| formula | symmetry | case | theory | remark | result |
|---|---|---|---|---|---|
| a free-standing (11-20) film of 14 cation layers cut from wurtzite (P63mc) ZnO | - | bare | r2SCAN+rVV10 | not checked against measurements; the k-mesh can miss a band edge | EA (bulk band edge, mean of both faces) 5.06 eV |
| hydroxylated α-cristobalite SiO2(101) (single silanols, 4.9 OH/nm²) | - | C atom (in CH3Cl3MoO; bonded to 3 H and O) of the adsorbed product of the step O-MoCl4* + MeOH → O-MoCl3(OMe)* + HCl (earlier: MoCl5 binds at O-H and loses Cl as HCl), coverage 0.61 × 10¹⁴ cm⁻² | PBEsol ΔSCF on r2SCAN+rVV10 geometries | its lab check passed, but had no case like this; the product may have lower forms | C 1s binding energy (referenced to the vacuum level of the adsorbate-free surface, calibrated to one measured line) 292.35 eV |
| thermal ALD of Ru on the Ru(0001) surface from alternating pulses of [RuCl2(CO)3]2 and Si2H6 | - | doses: 10 Pa for 2 s then 100 Pa for 10 s, with 5 s purges | a mean-field microkinetic model on RPBE//rev-vdW-DF2 (worse than guessing on published processes) | this model missed its lab check; the model has no sink for the precursor's carbon, so any that stays limits growth; some by-products' volatility is assumed | lower limit of the ALD temperature window (scanned from 50 to 400 °C) 100 °C |
| ordered Mg0.5Cd0.5Ag | Fm-3m | J ⟂ [10-1] within the (111) surface plane, single crystal, Fuchs-Sondheimer-type diffuse surfaces with p = 0 | r2SCAN + a Boltzmann size-effect model | not checked against measurements; its bulk resistivity comes from a calculation that missed its lab check | line resistivity at 295 K (5 nm CD, aspect ratio 1) 21.2 micro-ohm cm; line resistivity at 295 K (10 nm CD, aspect ratio 1) 13.0 micro-ohm cm; line resistivity at 295 K (20 nm CD, aspect ratio 1) 8.68 micro-ohm cm |